Relaxed structures from a DFT study of interstitial H near the interface of GeO2 on Ge(111)

They can include metastable forms and reference structures, such as a clean host or a free molecule. Learned potentials proposed many of the starting structures, and made any amorphous part.

A periodic cell (Ge119H5O64, net moment 1 μB), relaxed in r2SCAN:
188
Lattice="12.0419 0 0 -2.007 10.4286 0 0.332 0.7601 27.855" pbc="T T T"
Ge 4.22 0.228 0.735
Ge 6.195 3.687 0.802
Ge 4.111 7.227 0.837
Ge 2.102 3.627 0.929
Ge 11.93 0.307 0.953
Ge -0.007 7.164 0.952
Ge 8.144 0.226 1.123
Ge 10.11 3.754 1.116
Ge 8.184 7.284 1.193
Ge 0.05 9.576 1.42
Ge 4.161 2.53 1.62
Ge 2.096 6.027 1.571
Ge 6.102 6.039 1.59
Ge 4.081 9.481 1.748
Ge 0.078 2.578 1.818
Ge 8.105 2.558 1.809
Ge 10.116 6.037 1.958
Ge 8.092 9.543 2.021
Ge 0.107 9.558 3.984
Ge 4.135 2.545 4.113
Ge 2.089 6.032 4.071
Ge 6.108 6.022 4.089
Ge 8.102 2.556 4.237
Ge 4.083 9.522 4.182
Ge 0.102 2.566 4.255
Ge 10.13 6.027 4.363
Ge 8.123 9.525 4.408
Ge 4.09 4.875 4.923
Ge 2.059 8.347 4.939
Ge 2.121 1.392 4.98
Ge 6.097 1.397 5.036
Ge 0.131 4.881 5.049
Ge 8.068 4.866 5.024
Ge 6.054 8.328 4.987
Ge 10.2 8.393 5.015
Ge 10.117 1.44 5.088
Ge 4.087 4.868 7.398
Ge 2.087 8.343 7.443
Ge 6.046 8.349 7.419
Ge 2.114 1.391 7.468
Ge 6.117 1.413 7.496
Ge 10.117 1.446 7.524
Ge 0.13 4.873 7.494
Ge 8.078 4.851 7.454
Ge 10.207 8.398 7.452
Ge 8.123 7.224 7.935
Ge 4.114 0.234 8.283
Ge 12.113 0.267 8.312
Ge 2.125 3.709 8.325
Ge 6.051 3.74 8.321
Ge 10.117 3.779 8.298
Ge 4.079 7.15 8.298
Ge 0.1 7.172 8.327
Ge 6.116 10.652 8.291
H 8.043 7.223 9.635
Ge 10.093 3.779 10.745
Ge 6.118 10.637 10.749
Ge 2.128 10.662 10.737
Ge 2.131 3.718 10.807
Ge 6.044 3.724 10.795
Ge 4.075 7.139 10.784
Ge 0.076 7.164 10.785
Ge 10.104 10.691 10.774
Ge 8.046 7.196 11.318
Ge 0.063 2.618 11.528
Ge 8.078 2.562 11.451
Ge 0.095 9.512 11.453
Ge 4.113 9.456 11.545
Ge 4.086 2.499 11.715
Ge 2.066 6.024 11.709
Ge 10.135 6.038 11.745
Ge 5.979 5.97 11.825
Ge 8.106 9.594 11.77
Ge 0.092 9.481 13.848
Ge 8.082 2.6 13.853
Ge 0.067 2.64 13.966
Ge 4.164 9.428 13.985
Ge 4.076 2.434 14.242
Ge 10.087 6.027 14.196
Ge 2.022 6.057 14.223
Ge 8.121 9.586 14.24
Ge 5.995 5.925 14.309
Ge 10.068 1.561 14.743
Ge 1.922 1.292 14.75
Ge 6.231 1.29 14.757
Ge 10.192 8.405 14.829
Ge 2.081 8.472 14.806
Ge 8.078 4.805 14.856
Ge 6.147 8.3 14.945
Ge 0.01 4.871 15.009
Ge 3.925 4.73 15.076
O 6.916 0.789 16.343
O 1.308 1.102 16.432
O 9.931 2.227 16.403
H 8.23 4.586 16.356
O 2.03 9.022 16.53
O 10.643 8.613 16.563
O 6.437 8.295 16.727
O 3.677 4.272 16.779
O 3.981 7.191 17.282
Ge 0.213 5.214 17.449
O 1.333 6.56 17.444
Ge -1.274 10.157 17.369
O 6.237 5.59 17.693
Ge 5.622 7.225 17.847
Ge 2.426 7.844 17.77
O 9.137 10.506 17.92
Ge 6.986 1.26 18.007
Ge 10.166 1.528 17.974
O 6.269 2.852 18.079
Ge 2.908 3.861 18.267
O 1.172 3.981 18.287
O 10.897 5.841 18.367
O 3.265 2.188 18.609
O 8.598 1.195 18.668
O -0.11 10.007 18.665
Ge 6.792 4.348 18.792
O 4.06 10.478 18.835
O 11.016 2.757 18.875
O 8.53 4.366 18.872
O 8.546 7.165 19.291
Ge 9.523 5.708 19.41
O 2.438 8.344 19.434
O 3.562 4.918 19.513
O 5.79 7.745 19.5
Ge 2.484 0.959 19.581
Ge 3.105 9.816 20.117
Ge 7.344 7.921 20.313
O 7.676 9.625 20.343
Ge 11.78 2.546 20.44
O 6.185 4.411 20.433
O 1.125 1.499 20.513
O 1.775 10.834 20.609
Ge 4.518 4.63 20.937
O 0.291 4.043 21.118
O 9.927 5.517 21.084
O 10.453 1.872 21.362
O 4.09 9.522 21.512
O 0.408 6.755 21.681
Ge 7.908 10.681 21.705
O 3.914 3.26 21.843
Ge -0.6 5.316 21.94
O 7.239 7.145 21.882
O 4.531 6.037 21.956
O 0.226 9.546 22.573
O 9.251 9.94 22.556
O 6.413 10.752 22.591
Ge 5.887 6.656 22.876
Ge 0.801 7.924 22.902
Ge 3.898 9.023 23.175
O 2.496 7.98 23.272
O 2.045 1.842 23.398
H 11.158 4.997 23.383
Ge 3.351 2.999 23.471
H 6.569 11.064 23.495
O 5.24 8.043 23.712
O 6.383 5.413 24.038
Ge 0.037 10.614 23.95
O 2.742 4.487 24.166
O -0.121 7.476 24.326
Ge 9.173 9.78 24.273
O 3.967 10.369 24.296
O 4.623 2.43 24.543
O 8.719 8.129 24.525
O -1.342 10.252 24.932
O 7.995 10.91 24.9
O 1.297 10.347 25.137
Ge 4.795 0.817 25.237
O 9.938 3.118 25.727
Ge 2.913 5.078 25.799
Ge 6.168 5.473 25.783
Ge 0.411 6.774 25.814
O -0.139 5.115 25.882
O 9.224 5.784 25.866
O 2.144 6.641 25.937
Ge 8.482 7.343 26.045
Ge 10.122 1.485 26.324
O 4.513 5.526 26.284
O 6.783 7.026 26.319
Ge 10.345 4.613 26.556
O 5.217 0.97 26.908
O 6.837 4.258 26.869
O 2.349 3.969 27.024
O 11.668 1.363 27.137
O -0.173 7.79 27.086
O 8.714 0.957 27.209
H 4.423 8.139 27.176
O 8.933 8.418 27.328

A periodic cell (Ge119H5O64, charge -1), relaxed in r2SCAN:
188
Lattice="12.0419 0 0 -2.007 10.4286 0 0.332 0.7601 27.855" pbc="T T T"
Ge 4.29 0.234 0.714
Ge 6.237 3.698 0.812
Ge 2.146 3.621 0.929
Ge 4.151 7.234 0.855
Ge 11.988 0.312 0.955
Ge 0.03 7.168 0.963
Ge 10.146 3.768 1.142
Ge 8.194 0.243 1.177
Ge 8.222 7.297 1.203
Ge 0.129 9.59 1.383
Ge 4.212 2.528 1.621
Ge 2.136 6.022 1.575
Ge 6.143 6.047 1.611
Ge 0.12 2.582 1.826
Ge 4.137 9.48 1.785
Ge 8.14 2.584 1.862
Ge 10.149 6.053 1.99
Ge 8.153 9.552 2.044
Ge 0.171 9.585 3.931
Ge 4.172 2.557 4.114
Ge 2.122 6.038 4.073
Ge 6.132 6.034 4.113
Ge 4.159 9.512 4.226
Ge 0.136 2.579 4.263
Ge 8.135 2.604 4.301
Ge 10.16 6.051 4.404
Ge 8.186 9.535 4.435
Ge 4.116 4.883 4.944
Ge 2.097 8.359 4.93
Ge 2.158 1.399 4.971
Ge 10.298 8.434 4.993
Ge 6.126 1.399 5.051
Ge 10.151 1.454 5.107
Ge 0.162 4.891 5.066
Ge 8.079 4.924 5.115
Ge 6.136 8.313 5.068
Ge 4.101 4.904 7.419
Ge 2.073 8.32 7.428
Ge 10.476 8.564 7.375
Ge 6.092 1.352 7.502
Ge 10.131 1.439 7.54
Ge 2.153 1.457 7.456
Ge 0.112 4.876 7.51
Ge 6.026 8.329 7.521
Ge 7.992 4.818 7.565
H 9.098 7.768 7.946
Ge 0.147 0.344 8.3
Ge 5.998 3.655 8.335
Ge 2.14 3.756 8.331
Ge 10.092 3.77 8.301
Ge 0.156 7.157 8.34
Ge 4.05 7.186 8.306
Ge 2.082 10.628 8.276
Ge 6.121 10.642 8.297
Ge 7.755 6.995 8.572
Ge 10.07 3.766 10.74
Ge 6.08 10.649 10.744
Ge 2.102 10.656 10.732
Ge 2.103 3.721 10.811
Ge 5.993 3.711 10.798
Ge 4.027 7.131 10.784
Ge 0.037 7.155 10.785
Ge 10.093 10.688 10.752
Ge 7.951 7.149 10.976
Ge 0.071 9.503 11.445
Ge 0.036 2.61 11.53
Ge 8.04 2.568 11.453
Ge 4.081 9.447 11.544
Ge 8.073 9.526 11.642
Ge 4.046 2.489 11.727
Ge 2.024 6.022 11.719
Ge 10.041 6.05 11.657
Ge 5.949 5.968 11.796
Ge 0.059 9.479 13.839
Ge 8.038 2.602 13.853
Ge 0.023 2.639 13.966
Ge 4.122 9.425 13.985
Ge 10.006 6.041 14.125
Ge 8.091 9.544 14.131
Ge 1.982 6.049 14.223
Ge 4.029 2.432 14.254
Ge 5.938 5.916 14.286
Ge 10.024 1.52 14.687
Ge 1.878 1.286 14.752
Ge 6.187 1.285 14.752
Ge 8.027 4.808 14.85
Ge 10.154 8.397 14.799
Ge 2.037 8.46 14.81
Ge 6.122 8.292 14.906
Ge -0.061 4.897 14.965
Ge 3.889 4.724 15.098
O 6.856 0.753 16.339
O 1.26 1.073 16.434
O 9.878 2.125 16.374
H 8.203 4.612 16.351
O 10.596 8.582 16.546
O 1.913 8.967 16.548
O 6.464 8.318 16.687
O 3.704 4.309 16.827
O 3.995 7.28 17.259
Ge 0.178 5.21 17.42
Ge -1.305 10.119 17.362
O 1.435 6.428 17.563
O 6.228 5.636 17.692
Ge 5.635 7.28 17.822
Ge 2.41 7.825 17.781
O 9.115 10.459 17.949
Ge 6.956 1.268 17.985
Ge 10.129 1.467 17.956
O 6.295 2.885 18.004
O 1.104 3.884 18.172
Ge 2.845 3.862 18.255
O 10.908 5.854 18.399
O 3.24 2.192 18.614
O 8.56 1.152 18.66
O -0.138 9.989 18.66
Ge 6.774 4.371 18.762
O 3.984 10.542 18.84
O 10.945 2.724 18.853
O 8.51 4.4 18.893
O 8.554 7.207 19.284
Ge 9.513 5.74 19.416
O 2.431 8.343 19.44
O 3.439 4.905 19.549
O 5.8 7.809 19.475
Ge 2.448 0.954 19.564
Ge 3.068 9.83 20.116
Ge 7.345 7.949 20.308
Ge 11.742 2.548 20.402
O 6.124 4.391 20.387
O 7.691 9.647 20.383
O 1.083 1.499 20.49
O 1.721 10.822 20.613
Ge 4.47 4.618 20.918
O 0.26 4.066 21.029
O 9.913 5.562 21.096
O 10.44 1.9 21.381
O 4.075 9.545 21.499
O 0.414 6.757 21.682
Ge 7.92 10.706 21.744
O 3.918 3.242 21.848
Ge -0.6 5.318 21.914
O 4.524 6.025 21.941
O 7.232 7.121 21.851
O 0.24 9.539 22.606
O 9.276 9.986 22.59
O 6.424 10.757 22.631
Ge 5.886 6.636 22.857
Ge 0.812 7.912 22.915
Ge 3.908 9.019 23.156
O 2.512 7.97 23.265
O 2.065 1.832 23.421
H 11.189 4.959 23.355
Ge 3.373 2.989 23.481
H 6.578 11.044 23.544
O 5.255 8.037 23.679
O 6.393 5.405 24.027
Ge 0.067 10.608 23.984
O 2.771 4.483 24.167
O -0.101 7.453 24.338
Ge 9.199 9.792 24.304
O 3.99 10.362 24.273
O 4.655 2.425 24.542
O 8.755 8.135 24.527
O 8.011 10.903 24.942
O -1.311 10.246 24.967
Ge 4.845 0.816 25.241
O 1.336 10.353 25.163
O 9.96 3.122 25.741
Ge 2.945 5.073 25.802
Ge 6.201 5.475 25.779
Ge 0.434 6.751 25.827
O -0.111 5.091 25.887
O 9.266 5.791 25.864
O 2.168 6.633 25.933
Ge 8.517 7.345 26.048
O 4.544 5.534 26.273
O 6.814 7.032 26.297
Ge 10.149 1.496 26.357
Ge 10.37 4.613 26.578
O 5.327 0.963 26.892
O 6.878 4.271 26.871
O 2.391 3.956 27.019
O 11.705 1.373 27.143
O -0.161 7.754 27.101
H 4.475 8.146 27.192
O 8.745 0.994 27.256
O 8.96 8.424 27.329

A periodic cell (Ge119H5O64, charge -1), relaxed in r2SCAN:
188
Lattice="12.0419 0 0 -2.007 10.4286 0 0.332 0.7601 27.855" pbc="T T T"
Ge 4.23 0.227 0.699
Ge 6.197 3.679 0.804
Ge 4.112 7.221 0.841
Ge 11.943 0.296 0.948
Ge 2.106 3.617 0.927
Ge -0.003 7.161 0.954
Ge 8.147 0.211 1.105
Ge 10.117 3.746 1.122
Ge 8.188 7.279 1.197
Ge 0.072 9.575 1.408
Ge 4.165 2.516 1.621
Ge 2.098 6.017 1.572
Ge 6.105 6.033 1.598
Ge 4.076 9.481 1.738
Ge 8.109 2.54 1.799
Ge 0.085 2.565 1.823
Ge 10.12 6.033 1.963
Ge 8.099 9.542 2.018
Ge 0.107 9.566 3.964
Ge 4.133 2.546 4.112
Ge 2.085 6.033 4.069
Ge 6.113 6.026 4.095
Ge 8.098 2.542 4.227
Ge 4.08 9.522 4.169
Ge 0.101 2.564 4.262
Ge 10.123 6.029 4.369
Ge 8.127 9.522 4.406
Ge 4.092 4.88 4.92
Ge 2.057 8.348 4.928
Ge 2.125 1.39 4.976
Ge 6.093 1.391 5.029
Ge 0.127 4.883 5.047
Ge 8.07 4.855 5.02
Ge 6.053 8.335 4.981
Ge 10.209 8.393 5.011
Ge 10.114 1.433 5.085
Ge 4.083 4.876 7.396
Ge 8.074 4.872 7.444
Ge 2.083 8.346 7.433
Ge 6.058 8.344 7.409
Ge 10.191 8.395 7.442
Ge 2.11 1.392 7.465
Ge 6.118 1.415 7.493
Ge 10.109 1.45 7.523
Ge 0.126 4.878 7.493
Ge 8.128 7.233 7.964
Ge 4.113 0.234 8.278
Ge 12.106 0.264 8.304
Ge 2.122 3.712 8.322
Ge 6.053 3.748 8.314
Ge 10.107 3.786 8.293
Ge 0.091 7.182 8.322
Ge 4.08 7.16 8.293
Ge 6.111 10.645 8.29
H 8.022 7.222 9.674
Ge 10.086 3.788 10.745
Ge 2.124 10.662 10.736
Ge 2.125 3.718 10.807
Ge 6.044 3.728 10.794
Ge 4.071 7.136 10.786
Ge 0.061 7.161 10.784
Ge 6.117 10.628 10.755
Ge 10.094 10.689 10.77
Ge 8.03 7.194 11.341
Ge 8.076 2.56 11.446
Ge 0.087 9.511 11.445
Ge 0.055 2.618 11.525
Ge 4.106 9.45 11.551
Ge 4.086 2.505 11.71
Ge 2.055 6.024 11.705
Ge 5.972 5.966 11.841
Ge 10.12 6.042 11.761
Ge 8.108 9.589 11.782
Ge 8.081 2.611 13.85
Ge 0.081 9.485 13.841
Ge 0.06 2.654 13.964
Ge 4.15 9.432 13.995
Ge 4.069 2.45 14.231
Ge 10.066 6.039 14.202
Ge 2.017 6.053 14.211
Ge 8.114 9.611 14.24
Ge 5.977 5.933 14.312
Ge 1.921 1.303 14.738
Ge 6.224 1.301 14.745
Ge 10.065 1.583 14.762
Ge 10.178 8.418 14.83
Ge 2.062 8.46 14.803
Ge 8.061 4.812 14.859
Ge 6.15 8.31 14.931
Ge -0.002 4.89 15.006
Ge 3.919 4.737 15.097
O 6.905 0.789 16.336
O 1.338 1.109 16.435
O 9.938 2.267 16.424
H 8.207 4.579 16.358
O 1.935 8.957 16.544
O 10.633 8.627 16.57
O 6.474 8.306 16.715
O 3.668 4.258 16.8
O 4.005 7.259 17.254
Ge -1.263 10.173 17.366
Ge 0.212 5.184 17.457
O 1.446 6.425 17.583
O 6.226 5.609 17.694
Ge 5.639 7.256 17.832
Ge 2.426 7.818 17.782
O 9.155 10.541 17.935
Ge 6.982 1.27 17.993
Ge 10.161 1.545 17.984
O 6.281 2.868 18.055
O 1.131 3.89 18.266
Ge 2.873 3.863 18.276
O 10.911 5.846 18.384
O 8.591 1.179 18.662
O 3.284 2.207 18.662
O -0.108 10.018 18.671
Ge 6.782 4.362 18.782
O 4.033 10.509 18.828
O 10.959 2.774 18.93
O 8.519 4.381 18.889
O 8.561 7.178 19.296
Ge 9.529 5.715 19.416
O 2.448 8.345 19.438
O 3.504 4.94 19.523
O 5.803 7.769 19.49
Ge 2.485 0.964 19.596
Ge 3.104 9.822 20.112
Ge 7.352 7.932 20.311
O 6.152 4.411 20.416
O 7.69 9.634 20.353
O 1.114 1.492 20.521
Ge 11.776 2.547 20.463
O 1.769 10.822 20.627
Ge 4.488 4.639 20.924
O 0.299 4.045 21.132
O 9.931 5.518 21.091
O 10.472 1.872 21.42
O 4.108 9.525 21.494
O 0.415 6.758 21.679
Ge 7.927 10.675 21.728
O 3.889 3.265 21.828
Ge -0.595 5.321 21.945
O 7.239 7.137 21.87
O 4.525 6.04 21.952
O 0.229 9.546 22.574
O 9.268 9.914 22.562
O 6.427 10.732 22.609
Ge 5.888 6.649 22.869
Ge 0.811 7.926 22.901
Ge 3.914 9.028 23.157
O 2.509 7.989 23.257
O 2.04 1.839 23.402
H 11.163 5.01 23.39
Ge 3.343 3.003 23.46
H 6.582 11.033 23.516
O 5.25 8.042 23.701
O 6.386 5.406 24.028
Ge 0.051 10.612 23.954
O 2.733 4.487 24.16
O -0.11 7.478 24.323
Ge 9.194 9.764 24.281
O 3.985 10.382 24.264
O 4.632 2.438 24.511
O 8.734 8.114 24.529
O -1.321 10.236 24.941
O 8.02 10.906 24.89
O 1.323 10.354 25.127
Ge 4.821 0.83 25.215
O 9.944 3.111 25.723
Ge 2.911 5.073 25.796
Ge 6.171 5.466 25.777
Ge 0.41 6.768 25.814
O -0.14 5.109 25.864
O 9.224 5.77 25.869
O 2.143 6.638 25.928
Ge 8.488 7.33 26.05
Ge 10.134 1.478 26.32
O 4.512 5.53 26.262
O 6.785 7.021 26.304
Ge 10.352 4.602 26.561
O 5.262 0.994 26.875
O 6.832 4.252 26.863
O 2.353 3.96 27.015
O 11.68 1.362 27.129
O -0.179 7.778 27.085
O 8.724 0.935 27.187
H 4.427 8.125 27.178
O 8.934 8.412 27.326

A periodic cell (Ge119H5O64, charge -1), relaxed in r2SCAN:
188
Lattice="12.0419 0 0 -2.007 10.4286 0 0.332 0.7601 27.855" pbc="T T T"
Ge 4.214 0.216 0.77
Ge 6.191 3.694 0.812
Ge 2.095 3.624 0.943
Ge 4.107 7.226 0.87
Ge 11.926 0.296 0.982
Ge -0.021 7.162 0.973
Ge 10.102 3.764 1.146
Ge 8.148 0.23 1.181
Ge 8.183 7.287 1.215
Ge 0.042 9.57 1.459
Ge 4.16 2.529 1.626
Ge 2.086 6.025 1.593
Ge 6.101 6.041 1.622
Ge 0.07 2.573 1.832
Ge 8.095 2.574 1.849
Ge 4.086 9.476 1.793
Ge 10.107 6.046 2.007
Ge 8.096 9.536 2.074
Ge 0.02 9.508 4.033
Ge 4.128 2.542 4.118
Ge 2.075 6.025 4.094
Ge 6.108 6.023 4.125
Ge 4.1 9.503 4.232
Ge 0.092 2.562 4.268
Ge 8.1 2.587 4.285
Ge 10.12 6.11 4.418
Ge 8.191 9.479 4.466
Ge 4.083 4.87 4.934
Ge 2.037 8.358 4.931
Ge 2.116 1.372 4.962
Ge 6.091 1.395 5.04
Ge 0.097 4.88 5.046
Ge 6.092 8.323 5.043
Ge 10.105 1.416 5.082
Ge 8.078 4.904 5.079
Ge 10.226 8.402 5.346
Ge 2.113 1.397 7.444
Ge 4.076 4.864 7.408
Ge 2.056 8.322 7.421
Ge 6.086 1.38 7.492
Ge 10.089 1.458 7.513
Ge 0.118 4.841 7.487
Ge 8.034 4.867 7.525
Ge 6.037 8.318 7.492
Ge 10.099 8.349 8.144
Ge 12.105 0.353 8.319
Ge 2.116 3.697 8.323
Ge 6.023 3.695 8.318
Ge 10.088 3.773 8.3
Ge 0.141 7.114 8.341
Ge 4.036 7.152 8.294
Ge 2.081 10.635 8.279
Ge 6.093 10.646 8.288
Ge 7.973 7.146 8.384
H 10.074 8.358 9.781
Ge 10.092 3.773 10.741
Ge 2.115 10.647 10.736
Ge 6.105 10.647 10.739
Ge 12.109 0.315 10.77
Ge 2.129 3.717 10.81
Ge 6.015 3.714 10.783
Ge 0.108 7.132 10.788
Ge 4.065 7.129 10.771
Ge 8.031 7.181 10.859
Ge 8.061 2.569 11.435
Ge 0.075 9.5 11.422
Ge 4.106 9.445 11.527
Ge 0.06 2.642 11.553
Ge 10.084 6.065 11.625
Ge 8.108 9.536 11.626
Ge 4.074 2.483 11.71
Ge 2.083 6.016 11.723
Ge 6.024 5.992 11.726
Ge 8.071 2.596 13.837
Ge 0.089 9.482 13.819
Ge 0.057 2.662 13.98
Ge 4.154 9.418 13.971
Ge 10.047 6.046 14.093
Ge 8.119 9.546 14.114
Ge 4.067 2.42 14.241
Ge 6 5.929 14.229
Ge 2.037 6.044 14.222
Ge 1.906 1.287 14.743
Ge 6.223 1.278 14.742
Ge 10.059 1.521 14.672
Ge 8.071 4.811 14.821
Ge 10.182 8.4 14.777
Ge 2.066 8.46 14.796
Ge 6.155 8.293 14.894
Ge -0.024 4.918 14.962
Ge 3.94 4.722 15.064
O 6.868 0.74 16.336
H 8.239 4.625 16.325
O 1.283 1.063 16.42
O 9.887 2.116 16.359
O 10.62 8.572 16.527
O 1.935 8.96 16.535
O 6.497 8.306 16.673
O 3.768 4.326 16.801
O 4.023 7.287 17.248
Ge -1.281 10.108 17.345
Ge 0.21 5.224 17.413
O 1.465 6.433 17.604
O 6.259 5.634 17.685
Ge 5.664 7.277 17.812
Ge 2.442 7.834 17.779
Ge 10.156 1.462 17.939
O 9.138 10.451 17.931
Ge 6.984 1.267 17.979
O 6.325 2.886 17.989
O 1.145 3.876 18.114
Ge 2.886 3.86 18.215
O 10.929 5.839 18.393
O 8.589 1.151 18.65
O 3.269 2.185 18.567
O -0.113 9.982 18.643
O 10.979 2.721 18.826
Ge 6.796 4.369 18.759
O 8.532 4.397 18.895
O 4.021 10.552 18.854
O 8.578 7.204 19.294
Ge 9.536 5.735 19.417
O 2.465 8.357 19.437
Ge 2.474 0.957 19.531
O 3.463 4.887 19.528
O 5.822 7.806 19.466
Ge 3.09 9.843 20.122
Ge 7.361 7.946 20.311
Ge 11.768 2.547 20.379
O 6.138 4.384 20.382
O 7.7 9.645 20.379
O 1.113 1.504 20.46
O 1.737 10.837 20.596
Ge 4.482 4.614 20.91
O 0.285 4.069 20.997
O 9.935 5.554 21.096
O 10.467 1.899 21.358
O 4.07 9.57 21.525
O 0.432 6.752 21.683
Ge 7.923 10.715 21.733
O 3.934 3.249 21.858
Ge -0.573 5.307 21.906
O 4.524 6.035 21.915
O 7.232 7.123 21.855
O 0.221 9.535 22.588
O 9.261 9.987 22.597
O 6.425 10.796 22.613
Ge 5.874 6.642 22.852
Ge 0.803 7.916 22.917
Ge 3.897 9.031 23.178
H 11.227 4.929 23.344
O 2.503 7.979 23.272
O 2.058 1.834 23.399
Ge 3.367 2.989 23.484
H 6.585 11.068 23.53
O 5.249 8.045 23.676
O 6.359 5.405 24.025
Ge 0.041 10.61 23.962
O 2.751 4.476 24.173
O -0.124 7.458 24.332
Ge 9.175 9.794 24.312
O 3.977 10.355 24.323
O 8.746 8.133 24.537
O 4.631 2.414 24.561
O 7.978 10.895 24.948
O -1.333 10.268 24.958
O 1.306 10.332 25.139
Ge 4.802 0.804 25.265
O 9.93 3.111 25.749
Ge 2.91 5.076 25.807
Ge 6.165 5.479 25.778
Ge 0.398 6.759 25.829
O -0.153 5.101 25.888
O 9.219 5.781 25.872
O 2.132 6.635 25.928
Ge 8.485 7.342 26.055
O 4.509 5.541 26.275
O 6.778 7.038 26.289
Ge 10.105 1.484 26.368
Ge 10.332 4.608 26.583
O 5.217 0.95 26.935
O 6.833 4.272 26.871
O 2.349 3.969 27.03
O -0.187 7.772 27.101
O 11.655 1.345 27.163
H 4.423 8.143 27.207
O 8.695 0.979 27.257
O 8.921 8.416 27.341

A periodic cell (Ge119H5O64, net moment 1 μB), relaxed in r2SCAN:
188
Lattice="12.0419 0 0 -2.007 10.4286 0 0.332 0.7601 27.855" pbc="T T T"
Ge 4.223 0.215 0.779
Ge 6.194 3.69 0.802
Ge 2.101 3.622 0.935
Ge 4.112 7.225 0.858
Ge 11.927 0.301 0.993
Ge -0.012 7.156 0.978
Ge 8.151 0.233 1.195
Ge 10.106 3.769 1.156
Ge 8.179 7.283 1.223
Ge 0.04 9.563 1.47
Ge 4.164 2.53 1.622
Ge 2.095 6.021 1.585
Ge 6.1 6.035 1.612
Ge 0.075 2.578 1.83
Ge 8.098 2.58 1.848
Ge 4.093 9.47 1.794
Ge 10.11 6.052 2.014
Ge 8.103 9.53 2.087
Ge 0.081 9.533 4.05
Ge 4.135 2.538 4.113
Ge 2.085 6.018 4.084
Ge 6.102 6.015 4.114
Ge 4.099 9.504 4.231
Ge 0.096 2.555 4.261
Ge 8.089 2.582 4.28
Ge 10.122 6.032 4.43
Ge 8.122 9.511 4.481
Ge 4.084 4.862 4.94
Ge 2.059 8.337 4.949
Ge 2.121 1.39 4.981
Ge 6.089 1.391 5.049
Ge 10.101 1.444 5.097
Ge 0.127 4.863 5.061
Ge 8.052 4.889 5.096
Ge 6.064 8.299 5.064
Ge 10.184 8.382 5.165
Ge 4.079 4.858 7.413
Ge 2.074 8.325 7.434
Ge 2.123 1.397 7.457
Ge 6.088 1.384 7.498
Ge 10.078 1.459 7.521
Ge 0.125 4.823 7.498
Ge 8.034 4.861 7.54
Ge 6.034 8.316 7.508
Ge 10.099 8.34 7.895
Ge 12.102 0.354 8.304
Ge 2.124 3.694 8.342
Ge 6.021 3.695 8.334
Ge 10.091 3.772 8.312
Ge 0.149 7.106 8.325
Ge 4.04 7.139 8.313
Ge 2.088 10.637 8.291
Ge 6.087 10.645 8.298
Ge 7.978 7.147 8.385
H 10.124 8.383 9.532
Ge 10.091 3.77 10.748
Ge 2.116 10.648 10.743
Ge 6.103 10.647 10.745
Ge 12.106 0.308 10.756
Ge 2.129 3.714 10.825
Ge 6.016 3.71 10.796
Ge 0.107 7.132 10.774
Ge 4.064 7.127 10.786
Ge 8.029 7.179 10.86
Ge 8.061 2.567 11.445
Ge 0.073 9.498 11.415
Ge 4.106 9.446 11.537
Ge 0.058 2.634 11.555
Ge 10.085 6.066 11.622
Ge 8.106 9.531 11.627
Ge 4.073 2.481 11.726
Ge 2.078 6.015 11.731
Ge 6.023 5.989 11.735
Ge 8.07 2.595 13.847
Ge 0.085 9.479 13.813
Ge 0.055 2.655 13.982
Ge 4.155 9.42 13.978
Ge 10.051 6.048 14.091
Ge 8.121 9.544 14.117
Ge 6.004 5.93 14.238
Ge 2.027 6.046 14.232
Ge 4.066 2.419 14.255
Ge 1.905 1.282 14.742
Ge 10.057 1.519 14.675
Ge 6.222 1.279 14.755
Ge 8.076 4.813 14.821
Ge 10.183 8.398 14.779
Ge 2.065 8.464 14.794
Ge 6.155 8.294 14.898
Ge -0.028 4.91 14.967
Ge 3.937 4.725 15.067
O 6.867 0.744 16.344
H 8.254 4.633 16.324
O 1.275 1.056 16.411
O 9.885 2.114 16.358
O 10.624 8.569 16.523
O 1.946 8.977 16.525
O 6.498 8.305 16.672
O 3.766 4.328 16.799
O 4.023 7.291 17.24
Ge -1.287 10.105 17.346
Ge 0.21 5.227 17.419
O 1.456 6.453 17.54
O 6.257 5.633 17.676
Ge 5.662 7.276 17.813
Ge 2.443 7.842 17.769
Ge 10.154 1.461 17.94
O 9.127 10.443 17.915
Ge 6.98 1.269 17.99
O 6.319 2.887 17.999
O 1.153 3.892 18.123
Ge 2.893 3.858 18.219
O 10.935 5.851 18.397
O 3.264 2.179 18.557
O -0.119 9.983 18.641
O 8.588 1.16 18.653
O 10.991 2.717 18.818
Ge 6.8 4.373 18.758
O 8.537 4.403 18.877
O 4.026 10.543 18.859
O 8.575 7.206 19.29
Ge 9.536 5.74 19.415
O 2.456 8.355 19.428
Ge 2.471 0.956 19.532
O 3.476 4.884 19.529
O 5.82 7.803 19.465
Ge 3.085 9.838 20.122
Ge 7.36 7.95 20.308
Ge 11.768 2.549 20.379
O 6.151 4.399 20.384
O 7.696 9.651 20.369
O 1.114 1.508 20.464
O 1.735 10.835 20.595
Ge 4.493 4.618 20.914
O 0.282 4.073 20.995
O 9.931 5.555 21.093
O 10.463 1.904 21.353
O 4.058 9.555 21.529
O 0.426 6.754 21.691
Ge 7.913 10.72 21.723
O 3.949 3.251 21.864
Ge -0.579 5.306 21.906
O 4.527 6.037 21.922
O 7.232 7.14 21.86
O 0.218 9.536 22.596
O 9.248 9.986 22.591
O 6.414 10.8 22.602
Ge 5.876 6.654 22.853
Ge 0.798 7.916 22.924
Ge 3.888 9.028 23.185
H 11.218 4.928 23.343
O 2.494 7.977 23.296
O 2.062 1.839 23.401
H 8.572 0.672 23.51
Ge 3.372 2.992 23.485
O 5.242 8.046 23.689
O 6.367 5.42 24.031
Ge 0.035 10.615 23.964
O 2.757 4.482 24.174
O -0.128 7.458 24.343
Ge 9.166 9.802 24.304
O 3.966 10.355 24.329
O 8.731 8.144 24.548
O 4.625 2.419 24.58
O 7.976 10.909 24.95
O -1.344 10.276 24.954
O 1.29 10.338 25.154
Ge 4.791 0.802 25.268
O 9.92 3.114 25.789
Ge 2.917 5.077 25.807
Ge 6.166 5.486 25.779
Ge 0.402 6.761 25.835
O -0.147 5.102 25.91
O 9.223 5.792 25.886
O 2.136 6.633 25.952
Ge 8.483 7.352 26.064
O 4.513 5.537 26.292
O 6.782 7.036 26.319
Ge 10.112 1.479 26.377
Ge 10.334 4.621 26.593
O 5.203 0.934 26.946
O 6.837 4.271 26.869
O 2.355 3.965 27.03
O -0.186 7.769 27.115
O 11.663 1.335 27.176
H 4.425 8.149 27.198
O 8.718 0.948 27.281
O 8.93 8.416 27.359
